a mean-field microkinetic model on rev-vdW-DF2 (worse than guessing on published processes) gives thermal ALD of rhodium on Rh(111) (precursor Rh(EtCp)(1,5-COD), first co-reactant HI, second co-reactant H₂) (doses: 10 Pa for 2 s then 100 Pa for 10 s then 100 Pa for 10 s, with 5 s purges, cod: 1,5-cyclooctadiene) (remark: this model missed its lab check; the model has no sink for the precursor's carbon, so any that stays limits growth; no sign that the precursor is stable; the precursor may go on decomposing, so the real window may end far lower; the film may be impure; by-products leave only because the model's crowding weakens their binding; the window has gaps) a top of the ALD temperature window over a 50 to 400 °C sweep of 400 °C. a mean-field microkinetic model on RPBE//rev-vdW-DF2 (worse than guessing on published processes) predicts that the three-step CpRu(CO)2Et/O₂/CH₃OH thermal ALD process for Ru on Ru(0001) (doses: 10 Pa for 2 s then 100 Pa for 10 s then 100 Pa for 10 s, with 5 s purges) (remark: this model missed its lab check; the model has no sink for the precursor's carbon, so any that stays limits growth; no sign that the precursor is stable; near this end, etching may be this functional's error) has a top of the ALD temperature window over a 50 to 400 °C sweep of 325 °C. a mean-field microkinetic model on r2SCAN+rVV10//rev-vdW-DF2 (worse than guessing on published processes) gives thermal ALD of Ir on Ir(111) from Ir(acac)3, then N2H4 (doses: 10 Pa for 2 s then 100 Pa for 10 s, with 5 s purges, acac: acetylacetonate) (remark: this model missed its lab check; the model has no sink for the precursor's carbon, so any that stays limits growth; no sign that the precursor is stable) a top of the ALD temperature window over a 50 to 400 °C sweep of 400 °C. a mean-field microkinetic model on optB88-vdW//rev-vdW-DF2 (worse than guessing on published processes) predicts that thermal ALD of RhSi on Si-terminated MnP-type RhSi(011) (b < a < c) using Rh(CH₂CHCH₂)₃ followed by Si₃H₈ (doses: 10 Pa for 2 s then 100 Pa for 10 s, with 5 s purges) (remark: this model missed its lab check; growth from the precursor alone may be false; the precursor already loosens a ligand as it lands; the model has no sink for the precursor's carbon, so any that stays limits growth; no sign that the precursor is stable) has a top of the ALD temperature window over a 50 to 400 °C sweep of 325 °C.